Calculated properties

| Formula | Space group | System | Theory | Remark | Result |
|---|---|---|---|---|---|
| rhombohedral In₃GaN₄ | R-3m | V_{N}⁰ (next to 3 Ga and 3 In), 32-atom supercell | DFT-r2SCAN | - | mean outward shift of the defect site's first shell of neighbours 0.027 Å; largest shift of a host atom 0.110 Å |
| Y3Ta6ON11 | Cm | far pair | DFT (LDA) | doubtful: it includes the strain energy of another functional's geometry | interaction energy of the pair (negative for attraction) 1.072 eV |
| trigonal ZrNb₃Al₂C₂ | P3m1 | B_{C} (next to 3 Nb and 3 Zr), sublattice concentration 1/8 | PET-OMat-S (machine-learned potential) | - | substitution energy 0.84 eV |
| rhombohedral BaSr₂Cu | R3m | Ca_{Sr} (site 2 of 2), sublattice concentration 1/14 | DFT (LDA) | doubtful: it includes the strain energy of another functional's geometry | substitution energy -0.02 eV |
| Li4BaBi2 | R-3m | - | DFT-r2SCAN | - | calculated smallest direct gap 1.153 eV |
| (110) tetragonal TaMo₈ surface | I4/mmm | 20.0 Å thick film | DFT-PBEsol | - | surface energy 3.16 J/m2 |
| Zr6FeSb2 | P-62m | - | r2SCAN+SOC | - | density of states within about 0.4 eV of the Fermi level 0.902 states/eV per atom |
| (0001) rhombohedral Rh₂Cu₂Zn₃ surface | R-3m | 18.1 Å thick film | DFT-HSE06 | doubtful: it includes the strain energy of another functional's geometry | surface energy 1.33 J/m2 |